Simulation summary

## Zn diffusion along the Σ3 (112)[1-10] symmetric tilt grain boundary in fcc Rh
r²SCAN results
remark: this method missed its lab check
relative energy of substitutional Zn, referenced to the most stable Zn state there: 0.00 eV
energy of the Zn_Rh–V_Rh pair relative to the most stable Zn state there: 1.45 eV
ΔE of the Zn interstitial or interstitialcy vs. the most stable Zn configuration there: 1.92 eV

## Zn diffusion along the bcc Mo Σ3[1-10](111) STGB
r²SCAN results
remark: this method missed its lab check
relative energy of substitutional Zn, referenced to the most stable Zn state there: 0.00 eV
energy of the Zn_Mo–V_Mo pair relative to the most stable Zn state there: 0.65 eV
ΔE of the Zn interstitial or interstitialcy vs. the most stable Zn configuration there: 0.27 eV